DFT results

r2SCAN meta-GGA predicts that Ca$_3$PBr$_3$ (space group Pm$\bar{3}$m) has a formation energy of -2.11 eV per atom.
BEEF-vdW gives a (1 1 0)-oriented MnP-type nickel germanide surface (7.2 Å thick) a density of states within about 0.2 eV of the Fermi level of 0.557 states/eV per atom.